## Cs2Na2Se4Zr (space group C222, #21)
HSE06 results
crystallographic density Dx: 3.429 g/cm^3
average nearest-neighbor distance: 2.900 Å
lattice constant a: 6.909 Å
b-axis lattice constant: 14.65 Å
c: 6.881 Å
mean distance d_avg of the 4 nearest atoms from the Na site: 2.889 Å

## Cl4FK2Mn (space group P4/mmm, #123)
r2SCAN results
crystallographic density Dx: 2.425 g/cm^3
average nearest-neighbor distance: 2.486 Å
lattice constant a: 7.074 Å
c: 4.022 Å
mean distance d_avg of the 2 nearest atoms from the Mn site: 2.011 Å

## Sr2Rh4NiP3 (space group P-4m2)
PBEsol results
crystallographic density Dx: 7.497 g/cm^3
average nearest-neighbor distance: 2.517 Å
lattice constant a: 4.121 Å
c: 9.633 Å
average first-shell bond length around the P site: 2.402 Å

## GaIrRuZn (space group F-43m, #216)
PBEsol results
crystallographic density Dx: 13.26 g/cm^3
average nearest-neighbor distance: 2.592 Å
lattice constant a: 5.987 Å
mean distance d_avg of the 8 nearest atoms from the Ru site: 2.592 Å

## copper(I) arsenide (space group Pm-3n, #223)
PBEsol results
crystallographic density Dx: 8.630 g/cm^3
average nearest-neighbor distance: 2.407 Å
lattice constant a: 4.675 Å
mean distance d_avg of the 14 nearest atoms from the Cu site: 2.717 Å
observed: Cu3As (domeykite, I-43d): density = 7.86 g/cm³ (calculated from X-ray cell)

## Al5GaPBi2Sb3 (space group Cm)
r2SCAN results
crystallographic density Dx: 4.938 g/cm^3
average nearest-neighbor distance: 2.589 Å
lattice constant a: 14.30 Å
b-axis lattice constant: 4.320 Å
c: 12.25 Å
interaxial angle β in the conventional cell: 115.1 degrees

## AuCuInNi (space group P4222, #93)
r2SCAN results
crystallographic density Dx: 12.19 g/cm^3
average nearest-neighbor distance: 2.654 Å
lattice constant a: 6.196 Å
c: 6.158 Å

## CsCdH3 (space group Pm-3m)
r2SCAN results
crystallographic density Dx: 5.180 g/cm^3
average nearest-neighbor distance: 2.329 Å
lattice constant a: 4.302 Å
mean distance d_avg of the 6 nearest atoms from the Cd site: 2.151 Å

## Co4Ir2TaV3 (space group Cmmm, #65)
r2SCAN results
crystallographic density Dx: 12.66 g/cm^3
average nearest-neighbor distance: 2.366 Å
lattice constant a: 9.188 Å
b-axis lattice constant: 9.353 Å
c: 5.824 Å

## InLuS3 (space group Cmc21, #36)
r²SCAN+D3(BJ) results
crystallographic density Dx: 5.168 g/cm^3
average nearest-neighbor distance: 2.493 Å
lattice constant a: 3.967 Å
b-axis lattice constant: 19.39 Å
c: 6.448 Å
mean distance d_avg of the 6 nearest atoms from the Lu site: 2.689 Å

## Hf3CdC2 (space group P63/mmc)
r2SCAN results
crystallographic density Dx: 11.74 g/cm^3
average nearest-neighbor distance: 2.402 Å
lattice constant a: 3.288 Å
c: 20.30 Å
mean distance d_avg of the 12 nearest atoms from the Cd site: 3.225 Å

## RuCo3 (space group P-6m2)
PBEsol results
crystallographic density Dx: 10.31 g/cm^3
average nearest-neighbor distance: 2.447 Å
lattice constant a: 2.551 Å
c: 7.944 Å
mean distance d_avg of the 12 nearest atoms from the Ru site: 2.537 Å